Computed values

| formula | symmetry | theory | result |
|---|---|---|---|
| Ta4FeC2 | Cmcm, No. 63 | r2SCAN with spin–orbit coupling | orbital moments (spins along b, Fe) 0.095 μB; orbital moments (spins along a, Fe) 0.097 μB |
| YCrIn5 | P4/mmm, No. 123 | r2SCAN meta-GGA | field gradient Vzz (Y) -2.56 ×10²¹ V/m²; field gradient's asymmetry (Y) 0.00; field gradient Vzz (Cr) -0.63 ×10²¹ V/m²; field gradient's asymmetry (Cr) 0.00; quadrupole coupling size (Cr) 2.27 MHz; highest NQR line (Cr) 1.14 MHz |
| KAgBeBr4 | P21/m, No. 11 | r2SCAN+rVV10 | field gradient Vzz (K) -0.78 ×10²¹ V/m²; field gradient's asymmetry (K) 0.39; quadrupole coupling size (K) 1.14 MHz; highest NQR line (K) 0.586 MHz; field gradient Vzz (Ag) -5.11 ×10²¹ V/m²; field gradient's asymmetry (Ag) 0.13 |
| GdBi3O4Cl4 | Pmm2, No. 25 | r2SCAN+rVV10 | nearest neighbours (Bi–O) 2.26 Å; nearest neighbours (Gd–O) 2.34 Å; nearest neighbours (Gd–Cl) 2.91 Å; nearest neighbours (Bi–Cl) 3.07 Å |
| Sr3Ge5 | P-62m, No. 189 | r2SCAN meta-GGA | nearest neighbours (Ge–Ge) 2.51 Å; nearest neighbours (Sr–Ge) 3.33 Å |
| AcAu3Sc4O12 | Im-3 | r2SCAN meta-GGA | nearest neighbours (Au–O) 2.03 Å; nearest neighbours (Sc–O) 2.12 Å; nearest neighbours (Ac–O) 2.74 Å |
| NbNi4B2 | Cmmm, No. 65 | r2SCAN meta-GGA | unscreened plasma energy of free electrons 4.98 eV; least unscreened plasma energy over polarisations 4.83 eV; lowest plasmon 19.80 eV; plasmonic quality −ε1/ε2 at 633 nm 0.33; sunlight absorbed by an opaque piece 33 %; daylight through a 10 nm film 21 % |
| Ba6Au3In | P21/m | r2SCAN meta-GGA | electrons per atom (filled shells, In 5p) 3.1; band centre from the Fermi level (filled shells, In 5p) -0.73 eV |
| TiNiPd2 | P4/mmm, No. 123 | r2SCAN meta-GGA | absorption of a small sphere in water (400 to 700 nm) 8.0 μm²/μm³; absorption of a small sphere in water (700 to 1350 nm) 1.7 μm²/μm³ |
| CoAlF5 | C2/m, No. 12 | r2SCAN+U | Neel temperature 3.8 K; mean field temperature 12 K; Curie Weiss temperature -12 K; magnon bandwidth 2.0 meV; fastest magnon speed 1.1 km/s; slowest magnon speed 0.24 km/s |
| C12H16F4O4 | P-1, No. 2 | r2SCAN+rVV10 | distance to the next valence band 0.19 eV |
| 2H-niobium disulphide | - | r2SCAN+rVV10 shifted to the HSE06 gap | refractive index at long wavelengths 4.80; electronic permittivity 23.1; refractive index at 589 nm 2.91; birefringence at long wavelengths 1.757; birefringence at 589 nm 1.102; onset of direct absorption at 1 per μm 0.63 eV |
| NaNpTaO6 | P-31c | r2SCAN+U | electrons per atom (filled shells, O 2p) 4.7; band centre from the valence band top (filled shells, O 2p) -2.31 eV |
| Na2MnHf2Te6 | C2/m | HSE06 hybrid DFT | calculated least direct gap 1.12 eV; calculated band gap with spin-orbit coupling 0.71 eV |
| CeGaSn2Cl8 | P-1 | r2SCAN+U | electron mass (at 10° from [1−10]) 32 m_e |
| TaNbFe4 | F-43m | r2SCAN meta-GGA | magnetic moment 1.45 μB per atom |
| TlNiF6 | P-1 | r2SCAN+U | calculated least direct gap 1.44 eV; calculated band gap with spin-orbit coupling 1.11 eV |
| Cr2P3O10 | P21/m, No. 11 | r2SCAN+U | magnetic moment 0.00 μB per atom |
| TaNbMoFe | F-43m, No. 216 | r2SCAN meta-GGA | electrons per atom (filled shells, Ta 5d) 3.9; band centre from the Fermi level (filled shells, Ta 5d) -2.48 eV; electrons per atom (filled shells, Nb 4d) 4.2; band centre from the Fermi level (filled shells, Nb 4d) -2.53 eV; electrons per atom (filled shells, Mo 4d) 5.4; band centre from the Fermi level (filled shells, Mo 4d) -2.32 eV |
| potassium trichlorostannate | Pnma, No. 62 | r2SCAN+rVV10 | field gradient Vzz (K) 1.25 ×10²¹ V/m²; field gradient's asymmetry (K) 0.77; quadrupole coupling size (K) 1.82 MHz; highest NQR line (K) 0.995 MHz; field gradient Vzz (Sn) -16.6 ×10²¹ V/m²; field gradient's asymmetry (Sn) 0.27 |
| BaMg5Sn2 | Immm, No. 71 | r2SCAN meta-GGA | unscreened plasma energy of free electrons 2.06 eV; least unscreened plasma energy over polarisations 1.84 eV; lowest plasmon 11.22 eV; sunlight absorbed by an opaque piece 43 %; daylight through a 10 nm film 16 %; width of hyperbolic range 0.00 eV |
| wurtzite gallium(III) arsenide | P63mc, No. 186 | r2SCAN with spin–orbit coupling | valence split off energy 0.33 eV; valence spin splitting 0.00 meV; conduction spin splitting 0.00 meV; conduction spin splitting coefficient α 0.11 eV Å |
| InGa2Sn | P4/mmm, No. 123 | r2SCAN meta-GGA | shear modulus 7.4 GPa; Young's modulus 21.2 GPa; Poisson ratio 0.43; density 6.88 g/cm³; hydrostatic bulk modulus 50.6 GPa; universal anisotropy index 2.9 |
| C12H16AuS8 | P1 | r2SCAN+rVV10 | reflectance (450 nm) 16 %; reflectance (550 nm) 15 %; reflectance (633 nm) 13 %; reflectance (650 nm) 12 % |